DFT results

Within r²SCAN+rVV10, aniline adsorbed on bare θ-TaN(0001), ending in Ta (coverage 1.12 per nm², intact) (remark: the surface is metastable, as it has a lower form) is found to have a net Bader charge on the adsorbate of -2.11 e and a work function change on adsorption of -1.65 eV.
A Ga atom (bonded to 4 O; 3.95 Å from the defect) at an O vacancy (charge 0; the missing O was bonded to 3 In; nearest metals In at 1.8 Å, In at 2.0 Å, In at 2.6 Å, Ga at 3.4 Å and Ga at 4.0 Å) in amorphous In-Ga-Zn-O (In:Ga:Zn = 1:2:1) was studied in r²SCAN (remark: not checked against measurements; a learned potential made the glass; includes a lasting rearrangement of the glass; with the core hole its sign may differ), where its initial-state Ga 1s binding-energy shift (relative to its element's mean in the defect-free film) equals 0.16 eV and its initial-state Ga 1s binding-energy shift (relative to the same atom without the defect) equals 0.12 eV.
Within transition-state theory on r²SCAN+rVV10, RuO4 adsorbed on a full inhibitor layer of 1,3-dimethylimidazol-2-ylidene (bound by IMe + H* → C5H9N2*; 0.7 per nm²) on amorphous SiO2 with 4.1 OH per nm² (1.45 nm² cell) (remark: not checked against measurements; one patch of a glass that a learned potential made; the slab has a lower form; with estimated vibrations) is found to have a Arrhenius activation energy of molecular desorption (250 °C) of 0.57 eV, a log10 of the prefactor of molecular desorption in s⁻¹ (250 °C) of 15.4, a log10 of the rate constant of molecular desorption in s⁻¹ (150 °C) of 8.5, a log10 of the rate constant of molecular desorption in s⁻¹ (250 °C) of 9.9 and a log10 of the rate constant of molecular desorption in s⁻¹ (350 °C) of 10.7.
Within transition-state theory on optB88-vdW//r²SCAN+rVV10, the reaction Ru(EtCp)(NC4H4) → C11H12NRu* + H* (by C-H scission; Ru(EtCp)(NC4H4) = (ethylcyclopentadienyl)(pyrrolyl)ruthenium) at a full inhibitor layer of acetylacetone (enol) (bound by Hacac → C5H7O2* + ½ H2; 2.5 per nm²) on bare Ru(0001) slab (1.57 nm² slab cell, gas phase at 10 Pa) (remark: not checked against measurements; a spectator ligand has slipped on or left its metal; an unconfirmed saddle; assumes that the H is carried off; other bonds change too; the inhibitors move aside, over an unknown barrier; the top may be a constrained point on the way into the layer; with estimated vibrations) is found to have a log10 of the net rate per site in s⁻¹, ignoring competing reactions (150 °C) of -12.1, a log10 of the net rate per site in s⁻¹, ignoring competing reactions (250 °C) of -10.1 and a log10 of the net rate per site in s⁻¹, ignoring competing reactions (350 °C) of -8.7.
Within r²SCAN+rVV10, a free-standing ZrO2 slab (parent phase: polar orthorhombic Pca21, orientation: (101), cation layers: 8) (c-axis polarization, substitution of 2 F for one O on both sides of the slab (3 per side, cell area 37 Å²)) (remark: not checked against measurements; it may have no barrier to the lower form; only metastable) is found to have a mean cation Bader charge in cation layer 1 (counted from the polarization's positive face) of 2.72 e, a mean cation Bader charge in cation layer 2 (counted from the polarization's positive face) of 2.72 e, a mean cation Bader charge in cation layer 3 (counted from the polarization's positive face) of 2.68 e, a mean cation Bader charge in cation layer 4 (counted from the polarization's positive face) of 2.68 e, a mean cation Bader charge in cation layer 5 (counted from the polarization's positive face) of 2.68 e and a mean cation Bader charge in cation layer 6 (counted from the polarization's positive face) of 2.70 e.
the reaction Mo((CH3)3CN)2(N(CH3)2)2* → Mo(CH3C(CH2)(CH3)N)((CH3)3CN)(N(CH3)2)2* + H* on Mo(110) precovered with 14.3 Zn per nm² (surface cell area 1.75 nm²) was studied in rev-vdW-DF2, where its C-H distance in the transition state (breaking bond) equals 1.74 Å, its magnitude of the transition state's imaginary frequency (rigid slab) equals 1097 cm-1, its net Bader charge on the adsorbate in the transition state equals -0.66 e and its zero-point correction to the forward barrier equals -0.24 eV.
the gas-phase reaction NHCHCHNH → NHCHCNH + H was studied in ωB97M(2)//PBE0-D3(BJ) (remark: not checked against measurements), where its reaction enthalpy at 298 K equals 402.8 kJ/mol.
A C atom (in C2F3O2, which has no bond to the surface; bonded to 3 F and C) of reacted CF3COOH (split into C2F3O2 (with no bond to the surface) and H (on N)) on β-Si3N4(0001) with 6.0 NH2 and 6.0 NH per nm² (coverage 0.67 per nm²) was studied in PBEsol ΔSCF on r²SCAN+rVV10 geometries (remark: not checked against measurements; other products may be lower), where its core-level C 1s binding-energy shift (relative to C bonded to 3 F and C in gaseous CF3COOH) equals -3.11 eV.
the aqueous cleavage of the Si-O bond of Si(OH)3-OSiH3 (a cluster model of SiO2) by water (2 further explicit waters, in pure water, associative path) was studied in LC-ωPBE-D3(BJ)/SMD//B3LYP-D4 (remark: this method missed its lab check), where its Gibbs energy barrier at 25 °C (largest rise from the reactants or any minimum reached first) equals 93.8 kJ/mol and its log10 of the Eyring rate per bond in s⁻¹ (25 °C, in pure water) equals -3.6.
the vapor-phase conversion of W(CO)5 into WHI(CO)5 via HI oxidative addition was studied in PW6B95-D3(BJ)//ωB97X-D3(BJ) (remark: the same calculation in ωB97M-V missed its lab check on transition metals' reaction enthalpies), where its reaction enthalpy at 298 K equals -124.2 kJ/mol.
The model's 2 O atoms bonded to two Al in the amorphous Al2SiO5 in a stack of Al2SiO5-covered GaN(0001) was studied in PBEsol on HSE06 geometries (remark: atoms' shifts narrowly missed their lab check; one small model of the interface), where its mean initial-state O 1s binding-energy shift (relative to the mean line inside the amorphous Al2SiO5) equals -1.31 eV, its lowest initial-state O 1s binding-energy shift (relative to the mean line inside the amorphous Al2SiO5) equals -1.33 eV and its highest initial-state O 1s binding-energy shift (relative to the mean line inside the amorphous Al2SiO5) equals -1.30 eV.
Hf0.5Zr0.5O2:Sb (Pca2₁, 12.5% cation-site substitution, 3.12% of O sites vacant for charge balance) (mechanically free, single Hf14Zr14Sb4O62 SQS, monodomain, long axis as 1, polarization as 3, sign of P taken from the fluorite reference) was studied in HSE06 (remark: not checked against measurements; uncertain, as one strain is very soft; functionals disagree widely), where its piezoelectric constant d33 equals -10.5 pm/V.